| formula | symmetry | case | functional | remark | result |
|---|---|---|---|---|---|
| clean β-Ga₂O₃(010) | - | ligand transfer O* + SO2Cl2 → O-SO2Cl* + Cl*, which hands Cl to a top Ga atom (originally bonded to 3 O), 1.37 nm² surface cell | r2SCAN+rVV10 | the surface is metastable, as it has a lower form | Bader charge of the reacting Ga atom at the transition state 1.88 e; Bader charge of the reacting O atom at the transition state -1.20 e; Bader charge of the reacting S atom at the transition state 2.88 e; Bader charge of the reacting Cl atom at the transition state -0.22 e |
| solid In3(C2H6Sb)3(Me)6 (C2H6Sb has SMILES [CH3][Sb-][CH3]) | - | molecular solid crystallizing in P21/c, primitive cell containing 4 formula units | rev-vdW-DF2 | - | mass density 2.435 g/cm3; unit-cell length along the unique axis 10.278 Å; lowest optic mode frequency at the Brillouin-zone centre 1 cm^-1 |
| gas-phase reaction BCl2(NCO) → BCl2 + NCO | - | - | ωB97M-V//PBE0-D3(BJ) | not checked against measurements | bond dissociation enthalpy at 298 K 558.2 kJ/mol; ΔG_rxn at 298 K and 1 bar 510 kJ/mol; ΔG_rxn at 500 K and 1 bar 475 kJ/mol; ΔG_rxn at 700 K and 1 bar 441 kJ/mol |
| 4H-SiC | P63mc | Be on Si's site, on the 2b site with 4 C neighbours at a mean 1.89 Å | HSE06 | - | shortest Be–C separation, defect charge 0 1.77 Å; displacement of Be from the lattice site in charge state 0 0.33 Å; shortest Be–C separation, defect charge -1 1.81 Å; displacement of Be from the lattice site in charge state -1 0.23 Å |
| alpha-Al₂O₃ | R3̄c | substitutional ruthenium on the aluminum site, N↑ − N↓ equivalent to 2 μB at q = -3 and 1 μB at q = -4, higher-lying local minimum at q = -3 | r²SCAN | one charge is never the lowest (negative U); an unsure charge correction; such values missed their lab check | lattice relaxation energy in charge state -3, starting from the relaxed structure of charge state -4 2.84 eV |
| one F atom replacing one O atom in a-InGaZnO₄ | - | charge -1, as a fluoride ion, with two electrons trapped near it, with F bonded to Ga at 1.97 Å, Zn at 2.09 Å, Zn at 2.21 Å | r²SCAN | a learned potential made the glass; in a larger cell the conduction band may take its electrons | highest harmonic LVM wavenumber of the defect in a rigid host 352 cm^-1; QTAIM charge of that F atom -0.81 e |
| a-SiO₂ slab with 4.1 surface OH per nm² | - | reaction O-H* + HfCp2Me2 → O-Hf(C5H5)2Me* + CH4 (HfCp2Me2 = bis(cyclopentadienyl)dimethylhafnium) at a full inhibitor layer of (dimethylamino)trimethylsilane (bound by SiMe3(NMe2) + H* → SiC3H9* + C2H7N; 2.8 per nm²), less one molecule per cell,, surface cell area 1.45 nm², p = 10 Pa | transition-state theory on HSE06-D3(BJ)//r2SCAN+rVV10 | not checked against measurements; one patch of a glass that a learned potential made; the slab has a lower form; with estimated vibrations | Arrhenius parameter Ea for the rate constant from the adsorbed state at 250 °C 1.07 eV; common logarithm of the forward reaction rate coefficient (per second, from the adsorbed state) at 250 °C 1.2; log10 of the reverse rate constant in s⁻¹ at 250 °C -8.5; log10 of the fraction of impinging molecules that react at 250 °C -9.4 |
| hydroxylated rutile SnO₂ (110) surface with terminal and bridging OH densities of 4.7 and 4.7 nm⁻² respectively | - | reaction O-H* + ZnCl2 → O-ZnCl* + HCl (first ligand exchange), 1.29 nm² surface cell | transition-state theory on HSE06-D3(BJ)//r2SCAN+rVV10 | r2SCAN+rVV10 missed its lab check on barriers; a higher saddle may lie on the way; sensitive to the slab's thickness; the products lie above the transition state | log₁₀ of the first-order rate constant for reaction from the adsorbed state, in s⁻¹, at 100 °C -2.9; log₁₀ of the first-order rate constant for reaction from the adsorbed state, in s⁻¹, at 200 °C 0.3; log₁₀ of the first-order rate constant for reaction from the adsorbed state, in s⁻¹, at 300 °C 2.4; log₁₀ of the first-order rate constant for reaction from the adsorbed state, in s⁻¹, at 400 °C 3.9 |
| the gas-phase ion-pair formation e⁻ + SiHBrI → SiHBr⁺ + I⁻ + e⁻ | - | - | PBE0-D3(BJ)//ωB97X-D3(BJ) | not checked against measurements | thermochemical onset at 0 K 8.04 eV |
| monoclinic O₂Zr | P2₁/c | substitutional fluorine on the oxygen site neighboring substitutional germanium on the zirconium site, charge -1, on the O site with 3 Zr at 2.05 to 2.16 Å, atom: Zr with 6 O at 2.05 to 2.25 Å and 1 F at 2.21 Å, 2.2 Å from the defect | HSE06 ΔSCF on r2SCAN geometries | such values missed their lab check, which had only other elements | Zr 3d XPS chemical shift relative to the defect-free host -0.09 eV |
| intermediate species in the vapor-phase ligand exchange of NbF₅ with AlCl₃ producing NbClF₄ and AlCl₂F | - | 2S+1 = 1, both reactant-side and product-side bonds present | ωB97X-D3(BJ) | - | length of the Nb–F bond that is cleaved in the reaction 2.10 Å; Nb-F Mayer bond order (bond broken by the reaction) 0.36; length of the Al–Cl bond that is cleaved in the reaction 2.24 Å; Al-Cl Mayer bond order (bond broken by the reaction) 0.69; Nb–Cl separation for the bond created by the reaction 2.57 Å; Mayer bond order for the niobium–chlorine bond established in the course of the reaction 0.59 |
| gas-phase dissociative ionization e⁻ + SnEt2Cl → SnEt2⁺ + Cl + 2 e⁻ | - | - | r2SCAN-D4//ωB97X-D3(BJ) | not checked against measurements | thermochemical onset at 0 K 10.50 eV |
| monoclinic (P21/c) ZrO2 with La on 3.12% of the cation sites, Gd on 3.12% of the cation sites and compensating vacancies on 1.56% of the O sites | - | stress-free, one quasi-random Zr30LaGdO63 cell | HSE06 | not checked against measurements | mean electronic dielectric constant 4.46 |
| initially clean Mo(110) after adsorption of 3.6 Br atoms per nm² | - | reaction Br(g) → Br(surface), 0.84 nm² surface cell | rev-vdW-DF2//r2SCAN+rVV10 | r2SCAN+rVV10 missed its lab check | mean differential reaction energy over the range from zero to this coverage -4.08 eV |
| gas-phase reaction InH2Br → InH + HBr | - | - | PBE0-D3(BJ) | - | transition-state imaginary wavenumber (magnitude) 801 cm^-1; r‡(In···H), breaking 1.795 Å; r‡(In···Br), breaking 2.911 Å; interatomic distance between bromine and hydrogen in the transition state, for the bond that forms 1.847 Å |
| wurtzite AlN | P63mc | B on Al's site next to Mg on Al's site, in its lowest form at each charge | DD-r2SCAN | not checked against measurements | P_min (q = -1, EF at VBM), lowest principal value of the elastic dipole tensor Pij (P > 0 for expansion) -13.8 eV; middle of the three eigenvalues of the elastic dipole P, charge state q = -1, Fermi level pinned at the VBM, P > 0 for expansion -4.0 eV; largest principal value of the elastic dipole tensor in charge state -1 with the Fermi level at the VBM (positive for lattice expansion) -1.6 eV |
| SiZr₂ | I4/mcm | at stoichiometry | PBEsol + transition-state theory with r2SCAN vibrations | the same calculation in r2SCAN missed its lab check on diffusion in compounds; a lower path may exist | in-plane (basal) diffusion activation energy Q of Si at 300 °C (net atomic transport, not tracer) 5.29 eV; log10 of the mass-transport (not tracer) diffusion coefficient of Si in cm²/s at 100 °C in the basal plane -70.9; log10 of the mass-transport (not tracer) diffusion coefficient of Si in cm²/s at 300 °C in the basal plane -46.0; log10 of the mass-transport (not tracer) diffusion coefficient of Si in cm²/s at 400 °C in the basal plane -39.1 |
| zinc-blende InP | F-43m | Ga on In's site, neutral, 1e20 defects/cm³, 300 K, relaxation-time approximation | r2SCAN + T-matrix and Boltzmann transport | this method missed its lab check | frequency up to which the spectral thermal conductivity integrates to 50% of κ_lat 1.3 THz; phonon mean free path Λ corresponding to a normalized cumulative thermal conductivity of 50% 560 nm |
| aqueous-phase [VO₂F₂]− | - | tetrahedral coordination, spin singlet | ωB97M-V/SMD//B3LYP-D4 with no outer waters | - | Wiberg index for the vanadium–fluorine bond 0.63; V–O(oxo) WBI 1.77 |
| N on O's site in amorphous In-Ga-Zn oxide (In:Ga:Zn = 3:1:1) | - | at an O site originally bonded to In at 2.06 Å, In at 2.06 Å, In at 2.17 Å | HSE06 | a learned potential made the glass; not checked against measurements, and a related check on crystals missed; a single hole may be bound too weakly; one site in one model | Ec − ε(1+/0) 0.57 eV; Ec − ε(0/1-) 0.46 eV; ε(1+/0) − Ev 1.65 eV; ε(0/1-) − Ev 1.75 eV |
| clean W(110) | - | Mo(C6H6)2 adsorbed on a full inhibitor layer of bis(dimethylamino)dimethylsilane (bound by SiMe2(NMe2)2 → SiC4H12N* + C2H6N*; 1.3 per nm²), less one molecule per cell,, 1.48 nm² supercell | r2SCAN+rVV10 | - | d(C_ads–W_surf), shortest 2.18 Å; d(Mo_ads–W_surf), shortest 2.36 Å; z(Mo, precursor) − z(top heavy atom, undisturbed layer) -1.6 Å; q_Bader of the adsorbed molecule -2.17 e |
| wurtzite GaN | P63mc | Mg on Ga's site next to O on N's site, charge 0, atom: O with 3 Ga at 1.99 to 2.00 Å and 1 Mg at 2.05 Å, part of the defect | PBEsol ΔSCF on r2SCAN geometries | such values missed their lab check | ΔEB(O 1s) relative to O_N (q = +1) -0.57 eV |
| gas-phase dissociative ionization e⁻ + dmap → (CH3)2NCH2CHO⁺ + CH3 + 2 e⁻ | - | parent molecule: 1-dimethylamino-2-propoxyl radical | B2GP-PLYP-D3(BJ)//ωB97X-D3(BJ) | not checked against measurements | thermochemical onset at 0 K 8.11 eV |
| an O vacancy in amorphous In-Zn oxide (In:Zn = 5:1) | - | - | HISS + transition-state theory with r2SCAN prefactors | a learned potential made the glass; not checked against measurements | standard deviation over samples of the activation energy of the defect's diffusivity at charge +2, 100 to 400 °C 0.30 eV |
| polar o-Hf₀.₅Zr₀.₅O₂ with 6.25% of the cations replaced by Ti | - | (001) film, biaxial strain ε = +2%, one quasi-random cation arrangement in a Hf₁₅Zr₁₅Ti₂O₆₄ cell | LDA | not checked against measurements | cell length a 5.289 Å; unit-cell dimension along the b axis 5.076 Å; c-axis lattice constant 4.942 Å |
| breakup of a free Si(NCO) molecule into atomic silicon and NCO⁻ on electron capture | - | - | CCSD(T)//ωB97X-D3(BJ) | not checked against measurements | thermochemical onset at 0 K 1.05 eV |
| rupture of the Ti–N bond of Ti(OH)₃-NHTi(OH)₃ (a molecular model of the oxidised surface of titanium nitride) by the HF₂⁻ anion in water | - | 3 additional explicit waters, etchant concentration 1 mol/L, via initial coordination of the entering group to the metal | LC-ωPBE-D3(BJ)/SMD//B3LYP-D4 | this method missed its lab check; includes the metal's uptake of water; the metal may hold too few waters; forms with a further bridge, which can be much lower, were left out | Gibbs free energy of the product complex relative to the separated reactants at 25 °C -106.6 kJ/mol |
| Cu(CH3C(O)CHC(CH2)O) adsorbed on Al-terminated θ-CuAl2(001) | - | - | RPBE//rev-vdW-DF2 | the same calculation in rev-vdW-DF2 missed its lab check | formation energy ΔEf with respect to solid copper and gaseous CH₄, H₂O and H₂ 5.56 eV |
| amorphous oxide with a metal composition of In:Ga:Zn = 4:2:3 | - | In atom (bonded to 5 O at 2.06 to 2.20 Å), defect-free quenched configuration #1 | LAK on r2SCAN geometries | such values missed their lab check, which had only other elements; a learned potential made the glass | C_Q (e²qQ/h) of ¹¹⁵In -201 MHz |
| F_i in a-In-Ga-Zn-O (In:Ga:Zn = 10:1:1) | - | site of a threefold-coordinated fluoride anion at charge -1, F bound to Zn at 1.98 Å and In at 2.22 and 2.54 Å, EF at the bottom of the conduction band, with respect to ½F₂ | HISS | a learned potential made the glass; not checked against measurements; one site in one model | defect formation energy E^f[X^q] for q = -1 -3.61 eV |
| clean Cu(100) | - | ordered monolayer of the thiol C8H18S (R-SH → RS* + ½ H2, R = octyl), coverage 3.94 molecules nm⁻², 1 per surface cell | optB88-vdW on rev-vdW-DF2 geometries | this kind of calculation missed its lab check; without the metal adatoms that real thiolates bind; such changes were mostly too negative; noisy by about 0.05 eV | change in work function after coating (Δφ) -1.50 eV |
| the third transition state in the aqueous cleavage of the Si-O bond of Si(OH)3-OSiH3 (a cluster model of SiO2) by two HF | - | 3 further explicit waters, etchant at 1 mol/L, its parts already together, associative path; at this point: Si-O breaks | ωB97M-V/SMD//B3LYP-D4 | - | Wiberg bond index of the Si–O bond to the leaving group 0.21; IAO-derived charge of the silicon center 1.96 e; IAO charge on the leaving O -0.88 e |